Computed values

We ran r²SCAN ΔSCF on a Ga atom (neighbours O at 1.88, 1.90, 1.93 and 1.99 Å; H at 1.67 Å; nearest metal Zn at 2.93 Å; 1.67 Å from the defect) at interstitial H (charge -1; as H on metal; nearest metals Ga at 1.7 Å, Ga at 2.0 Å, Zn at 2.9 Å, Ga at 2.9 Å and Ga at 3.4 Å) in low-density non-crystalline InGaZnO<sub>4</sub> (mass density 5.53 g/cm³) (remark: not checked against measurements; a learned potential made the glass; usually not the lowest form at this charge; includes a lasting rearrangement of the glass; without the cell's charged background, about 0.2 eV higher per unit of positive charge) and found that its core-level Ga 2p binding-energy shift (relative to its element's mean in the defect-free film) is -0.23 eV.